trigonal HfMoN$_{2}$ [P$\bar{3}$m1] (+1.6% isotropic strain within the (10$\bar{1}$0) plane) was studied in PBE, where its atomic volume equals 11 Å3/atom.
tetragonal LiZnH$_{2}$ [P4/mmm] was studied in LDA, where its density of electronic states g(E) within roughly 0.2 eV on either side of the Fermi level equals 0.157 states/eV per atom and its mean magnitude of the group velocity on the Fermi surface equals 9.181 10⁵ m/s.
Within PBE, cubic Cs$_{4}$I$_{3}$Br [Im$\bar{3}$m] (1.5 GPa) is found to have a lattice parameter a of 8.890 Å, a calculated density of 4.690 g cm⁻³, an avg. NN distance r$_{NN}$ of 3.850 Å, a shortest center-to-vertex distance in the Br coordination polyhedron of 3.850 Å, a maximum distance from Br to its first-shell neighbors of 3.850 Å and a change in cell volume of -10.40 %.
trigonal HgZn$_{3}$S$_{2}$Se$_{2}$ [P3m1] was studied in HSE06@PBE, where its computed band gap equals 1.0 eV.
monoclinic GeSi$_{2}$N$_{4}$ [Cc] (-2.25% isotropic strain within the (001) plane) was studied in GLLB-SC, where its m$_{e}$* equals 0.47 mₑ.
hexagonal Nb$_{3}$Al$_{3}$C$_{5}$ [P6$_{3}$/mmc] was studied in PET-MAD-S 1.6 (machine-learned potential), where its G$_{VRH}$ equals 135.2 GPa, its polycrystalline Young's modulus (Hill) equals 333.4 GPa, its elastic tensor component C$_{11}$ equals 402.6 GPa, its elastic tensor component C$_{12}$ equals 161.5 GPa, its elastic tensor component C$_{13}$ equals 114.6 GPa and its elastic tensor component C$_{33}$ equals 313.4 GPa.
Ga2AlInSe6 [Cm] was studied in PBE, where its m$_{e}$* equals 0.17 mₑ.
A 2D form of YInTe$_{2}$Cl$_{2}$ was studied in PBE (remark: doubtful), where its EA equals 3.9 eV.